First-principles data

[DFT-PBE] LaIr4B4 [No. 137]: ΔHf = -0.5 eV atom⁻¹
[DFT-r2SCAN] K3NaO2 [No. 115]: density = 2.41 g/cm3, decomposition energy (negative if stable) = 55 meV/atom, E_coh per atom = 2.71 eV atom⁻¹
[DFT-r2SCAN] Cs2Fe(SO4)2 [No. 12]: net magnetic moment μ = 0.0 μB per atom
[DFT-r2SCAN] Ga3Al [No. 31]: density = 5.08 g/cm3, decomposition energy (negative if stable) = 25 meV/atom, E_coh per atom = 3.00 eV atom⁻¹, density of states at the Fermi energy = 0.12 per eV per atom